Within GGA-PBEsol, low-cristobalite AlPO4 (C2221) is found to have an energy relative to the P6422 structure of -8.12 meV/atom.